Simulation summary

Within transition-state theory on rev-vdW-DF2//r2SCAN+rVV10 (no better than guessing on published processes), the initial uptake of MoOCl4 with no inhibitor on clean Ir(111) surface versus an a-SiO2 surface with 4.1 OH groups per nm² (precursor pressure of 10 Pa) (remark: this method missed its lab check on sticking probabilities; first steps on ideal surfaces, not a film's selectivity; one patch of a glass that a learned potential made; the slab has a lower form; this approach missed its lab check on selectivity; uptake on Ir(111) may be too high) is found to have a log10 of the uptake rate on Ir(111) over that on SiO2 (250 °C) of 2.3, a log10 of the uptake rate on Ir(111) over that on SiO2 (400 °C) of 2.9 and a log10 of the uptake rate on Ir(111) over that on SiO2 (550 °C) of 2.7.